Simulation summary

Within harmonic transition-state theory on optB88-vdW//rev-vdW-DF2, CCHCHCHCHCC* dissociation to CCCHCHCHCC* + H* at the (110) surface of molybdenum (remark: the same calculation in rev-vdW-DF2 missed its lab check on barriers) is found to have a base-10 logarithm of the forward reaction rate constant in s⁻¹ at 200 °C of 4.0, a base-10 logarithm of the forward reaction rate constant in s⁻¹ at 300 °C of 5.6, a base-10 logarithm of the forward reaction rate constant in s⁻¹ at 400 °C of 6.8 and a lg(k$_{rev}$/s⁻¹) at 300 °C, site-normalised, unit coverages of 3.1.

the reaction Ru(CH2CHCHCH2)* + O* → Ru(CH2CHCHCH)* + OH* on Ru(10-11) was studied in harmonic transition-state theory on RPBE//rev-vdW-DF2, where its log₁₀(k$_{1}$/s⁻¹), forward step, per site with θ = 1 for each adsorbed reactant, T = 200 °C equals -1.0, its log₁₀(k$_{1}$/s⁻¹), forward step, per site with θ = 1 for each adsorbed reactant, T = 300 °C equals 1.5, its log₁₀(k$_{1}$/s⁻¹), forward step, per site with θ = 1 for each adsorbed reactant, T = 400 °C equals 3.2 and its lg(k$_{rev}$/s⁻¹) at 300 °C, site-normalised, unit coverages equals 4.3.

the elementary step C$_{6}$H$_{6}$* + O* → cyclo-CCHCHCHCHCH* + OH* over Rh(211) was studied in harmonic transition-state theory on optB88-vdW//rev-vdW-DF2 (remark: the same calculation in rev-vdW-DF2 missed its lab check on barriers), where its log₁₀(k$_{1}$/s⁻¹), forward step, per site with θ = 1 for each adsorbed reactant, T = 200 °C equals -0.3, its log₁₀(k$_{1}$/s⁻¹), forward step, per site with θ = 1 for each adsorbed reactant, T = 300 °C equals 2.1, its log₁₀(k$_{1}$/s⁻¹), forward step, per site with θ = 1 for each adsorbed reactant, T = 400 °C equals 3.7 and its lg(k$_{rev}$/s⁻¹) at 300 °C, site-normalised, unit coverages equals 3.4.

scission of a ring bond in cyclo[CCHCHCHCH]*, yielding CHCHCHCHC*, on Ir(111) was studied in harmonic transition-state theory on r2SCAN+rVV10//rev-vdW-DF2 (remark: the same calculation in rev-vdW-DF2 missed its lab check on barriers), where its base-10 logarithm of the forward reaction rate constant in s⁻¹ at 200 °C equals 4.3, its base-10 logarithm of the forward reaction rate constant in s⁻¹ at 300 °C equals 5.9, its base-10 logarithm of the forward reaction rate constant in s⁻¹ at 400 °C equals 7.0 and its base-10 logarithm of the reverse reaction rate constant in s⁻¹ at 300 °C equals -1.7.